First-principles data

Ba3PdSn2O9 in P-3m1 was studied in r2SCAN, where its density-of-states mass of conduction electrons equals 1.1 m_0, its N_C (300 K) equals 2.8e+19 per cm³, its energy separation between the two lowest conduction bands equals 1.35 eV, its m_h equals 5.4 m_0, its density of states effective mass of holes equals 13 m_0 and its 300 K effective density of valence-band states N_V equals 1.1e+21 per cm³.